Computed values

CoZn2In (Pmmn, orthorhombic) by r2SCAN+rVV10 → formation energy 0.1 eV per atom
Th2ReOs7B8 (P1, triclinic) by r2SCAN → formation energy -0.5 eV per atom
GeNbO4 (Pna21, orthorhombic), NM calculation by r2SCAN → formation energy -2.3 eV per atom
ReCoCu2AuGe (I4/mmm, tetragonal) by r2SCAN → formation energy 0.1 eV per atom
LiBe4N3 (P21, monoclinic) by r2SCAN → formation energy -1.1 eV per atom
Zr3Ge (P42/n, tetragonal) by r2SCAN → formation energy -0.6 eV per atom
Sr3Sc2O7 (I4/mmm, tetragonal) by r2SCAN → formation energy -3.0 eV per atom
Ti3SiO6 (Pbcm, orthorhombic) by r2SCAN+U → formation energy -3.0 eV per atom
La2BN3 (P21) by r2SCAN → formation energy -1.5 eV per atom
LaCo2AlO5 (C2/c, monoclinic) by r2SCAN+U → formation energy -2.5 eV per atom
PbZrF8 (I-4m2, tetragonal) by r2SCAN → formation energy -3.0 eV per atom
Sc2SnGe (C2/m) by r2SCAN → formation energy -0.8 eV per atom
Ta4SnAs5 (C2/m) by r2SCAN+rVV10 → formation energy -0.5 eV per atom
ZnAl2B2ON4 (P21, monoclinic) by r2SCAN → formation energy -1.5 eV per atom
Pd5C3Bi (P-3m1, trigonal) by r2SCAN → formation energy 0.2 eV per atom
Fe2Ga2Te5 (P-4, tetragonal) by r2SCAN+rVV10 → formation energy -0.2 eV per atom